{"formula": "PbGeSn4S4TeSe", "sg": "Cm", "xc": "DFT-r2SCAN", "remark": "doubtful: the cell and its end members may not have kept one structure", "energy of mixing from Pb2Sn4S4TeSe and Ge2Sn4S4TeSe in the Cm structure [meV/atom]": 5.244}